Simulation summary

Cr₂Se₃ (R-3c, no. 167)
functional: r2SCAN shifted to the HSE06 gap
calculated E_onset − E_g: 0.44 eV
direct absorption onset at α = 10 μm⁻¹: 1.32 eV
direct-transition absorption coefficient α(589 nm): 23 per μm
ideal solar conversion efficiency of a 0.5 micron thick PV cell without phonon-assisted absorption: 10.1 %